Within RPBE-D3//r2SCAN+rVV10, SiHMe3 adsorbed on dried amorphous SiO2, with strained, exposed Si and 1.4 free OH per nm² (coverage 0.69 per nm², reacted: split into SiC3H9 (on O) and H (on Si), 1 Si-H bond opened) (remark: the same calculation in r2SCAN+rVV10 missed its lab check; one small patch, and a learned potential made the glass; the surface is metastable, as it has a lower form; other products may be lower) is found to have a reactive chemisorption energy, gas-phase reference (negative = exothermic) of -2.81 eV.
Mo(CO)6 adsorbed on a full inhibitor layer of bis(dimethylamino)dimethylsilane (bound by SiMe2(NMe2)2 + H* → SiC4H12N* + C2H7N; 1.8 per nm²) on amorphous Al$_{2}$O$_{3}$ surface with an OH density of 7.2 nm⁻² (supercell area of 1.11 nm²) was studied in ωB97M-V//r2SCAN+rVV10 (remark: not checked against measurements; one patch of a glass that a learned potential made; the slab has a lower form), where its E$_{ads}$ of the molecule (negative = bound) equals -0.58 eV.
Within HSE06 on r2SCAN geometries, an O atom (bonded to 4 In at 2.05 to 2.35 Å) in amorphous In$_{2}$O$_{3}$ (melt-quench model no. 2, without defects) (remark: such values missed their lab check; a learned potential made the glass) is found to have a ¹⁷O quadrupolar coupling constant C_Q of -2.56 MHz.
tetragonal (P42/nmc) HfO2 with Gd on 6.25% of the cation sites and compensating vacancies on 1.56% of the O sites (clamped to the polar phase's (001) plane at 0% biaxial strain, in its own lowest orientation, one quasi-random Hf30Gd2O63 cell) was studied in LDA (remark: not checked against measurements; the tetragonal cell is distorted, and is tetragonal only on average), where its one third of the trace of the optical dielectric tensor equals 5.09.
An O atom (bonded to 1 Ga and 2 Zn; 3.47 Å from the defect) at interstitial H (charge -1; as a hydroxyl; nearest metals Zn at 2.5 Å, Zn at 2.7 Å, Zn at 2.8 Å, Ga at 2.9 Å and Ga at 3.0 Å) in amorphous ternary oxide containing gallium and zinc in a mole ratio of 1 to 2 was studied in LAK on r2SCAN geometries (remark: such values missed their lab check; a learned potential made the glass; it may ionize in a larger cell; metals trap two of the electrons, and in HSE06 such forms are almost never as stable as charge +1), where its ¹⁷O quadrupolar coupling constant C_Q equals 4.24 MHz.
An O atom (bonded to 2 In and 1 Zn; 2.89 Å from the defect) at interstitial H (charge -1; as H on metal; nearest metals Zn at 1.6 Å, Zn at 1.7 Å, Ga at 3.0 Å, In at 3.1 Å and Zn at 3.1 Å) in InGaZnO$_{4}$ (amorphous, low density, 5.24 g/cm³) was studied in r²SCAN (remark: not checked against measurements; a learned potential made the glass; usually not the lowest form at this charge; includes a lasting rearrangement of the glass; without the cell's charged background, about 0.2 eV higher per unit of positive charge; with the core hole its sign may differ), where its ΔE$_{B}$(O 1s, initial state) with respect to the pristine-film O average equals -0.68 eV and its initial-state chemical shift of the O 1s XPS binding energy from the same atom's defect-free value equals -0.42 eV.
The reaction F* + H* → HF(g) (recombinative desorption) at the two atoms of one dimer (Ge-F and Ge-H) on otherwise hydrogen-terminated Si(001) 2x1 surface (surface supercell of 2.36 nm²) was studied in ωB97M-V//r2SCAN+rVV10 (remark: not checked against measurements), where its reaction energy with products at infinite separation equals 1.93 eV, its reaction energy to the adsorbed products, before desorption equals 1.59 eV and its E$_{des}$ (product) equals 0.34 eV.
a rutile cell of 8 TiO$_{2}$ formula units with substitution of 1 La for Ti and 1 F for O (configuration: lowest energy found, geometry: stress-free, space group: P1, axes: ideal rutile with a ≤ b, single domain, 0 K, fixed strain) was studied in LDA (remark: the same calculation in r2SCAN+rVV10 missed its lab check; the rutile cell is partly reconstructed; the cell is polar, so this may be a frozen ferroelectric's response; undoped rutile TiO2 comes out much too soft), where its directionally averaged static relative permittivity ε$_{r}$ equals 34.1, its ε$_{a}$(0) equals 29.2, its b-axis static k value equals 29.7 and its static permittivity ε$_{c}$ equals 43.5.
Within HSE, the ($\mathrm{As_{Si}}$ + $\mathrm{H_{i}}$) complex in 4H-SiC (space group P6$_{3}$mc, #186) (4H polytype, charge +1, spin 1/2, on the quasi-cubic site of Si, about Cs symmetry, nucleus: C with 1 H at 1.13 Å and 3 Si at 1.87 to 1.88 Å, 2.38 Å from the atom with the most spin) (remark: this charge is never the stable one) is found to have a principal ¹³C hyperfine coupling constant of smallest magnitude of 175 MHz, an A(¹³C) principal value (second largest in magnitude) of 177 MHz, an A(¹³C) principal value (largest in magnitude) of 179 MHz and a core contribution to A$_{iso}$(¹³C) of 4.83 MHz.
Within r2SCAN + T-matrix and Boltzmann transport, the $\mathrm{Ge_{B}}$ defect in cubic BAs (space group F-43m, #216) (charge state +1, free-carrier scattering neglected, defect concentration 1 × 10²⁰ cm⁻³) (remark: this method missed its lab check on dopants that give free carriers) is found to have a k$_{L}$ (T = 300 K, boundary scattering length 20 nm) of 19.5 W m⁻¹ K⁻¹, a k$_{L}$ (T = 300 K, boundary scattering length 100 nm) of 55.9 W m⁻¹ K⁻¹ and a k$_{L}$ (T = 300 K, boundary scattering length 1000 nm) of 120 W m⁻¹ K⁻¹.
Within r²SCAN, a self-supporting film (orientation (110), thickness 1.09 nm) of Ir (space group Fm-3m, #225) (slab of 8 atomic layers, ordered Cl adlayer (9.5 atoms/nm²) on the top surface, 300 K, transport along [001]) (remark: not checked against measurements; magnetic here, unlike the bulk, perhaps spuriously; functionals differ widely on its moments; the adsorbed atoms are so close that they probably repel and overlap; for the clean film: a lower magnetic state may have been missed) is found to have a ballistic conductance relative to the clean film along the same crystal direction of 0.782.
Within rev-vdW-DF2, adjacent S vacancies in the same plane of free-standing monolayer 1T-SnS$_{2}$ (remark: a carrier spreads over the cell; such values missed their lab check) is found to have a (2+/1+) CTL above the VBM of 0.50 eV, a (2+/1+) CTL below the CBM of 0.98 eV and an ε(+2/+1) − E$_{vac}$ of -6.45 eV.
Within harmonic transition-state theory on RPBE//rev-vdW-DF2, the dissociation of adsorbed Al(CH$_{3}$CH(CH$_{2}$)CH$_{3}$)2Cl into adsorbed Al(CH$_{3}$CH(CH$_{2}$)CH$_{3}$)2 and Cl on Al-terminated RuAl(100) is found to have a log10 of the rate constant of the forward reaction in s⁻¹ at 200 °C of 9.1, a log10 of the rate constant of the forward reaction in s⁻¹ at 300 °C of 9.8, a log10 of the rate constant of the forward reaction in s⁻¹ at 400 °C of 10.3, a log10 k$_{b}$ (s⁻¹ per site, unit coverages) at 300 °C of 11.2 and a log₁₀ of the surface reaction probability per collision from the gas phase at 300 °C of -5.5.
Al_ad on Al-terminated P6/mmm Zr$_{4}$Al$_{3}$(0001) (without reconstruction, thermodynamically most stable termination) was studied in GGA-PBEsol (remark: the same calculation in r2SCAN missed its lab check on pure metals' adatoms; uses lower magnetic states in which it wasn't relaxed), where its migration activation energy equals 0.72 eV and its diffusion activation energy Q = E$_{f}$ + E$_{m}$, stoichiometric crystal at 300 °C equals 2.11 eV.
Within r2SCAN-D4//ωB97X-D3(BJ), the gas-phase dissociative ionization e⁻ + Rh(C5Me5)(cod) → Rh(cod)⁺ + C5Me5 + 2 e⁻ (cod: 1,5-cyclooctadiene) (remark: not checked against measurements) is found to have a reaction threshold energy from thermochemistry at 0 K of 9.72 eV.
Within DD-PBE0 on HSE06 geometries, the $\mathrm{C_{O}}$ defect in ordered Hf$_{0.5}$Zr$_{0.5}$O$_{2}$ (space group Pc, #7) (polar orthorhombic phase, Hf and Zr in alternate (001) planes, charge -1, spin 1/2, on the O site with 2 Hf and 2 Zr at a mean 2.19 Å, about C1 symmetry, nucleus: Hf with 6 O at 2.08 to 2.31 Å and 1 C at 2.23 Å, 2.23 Å from the atom with the most spin) (remark: this charge is never the stable one) is found to have a spin-up minus spin-down electron count in the atom's Voronoi cell of 0.041 electrons.